Simulation summary

Formula	Symmetry	System	Functional	Result
ordered Ga0.5Al1.5NAs	P3m1	-	r2SCAN meta-GGA	N(E) within ~0.4 eV of EF 0.091 states/eV per atom
Cd4ZnSe2Te3	R3m	(11-20) surface, 8.8 Å film	HSE12	calculated energy gap 2.48 eV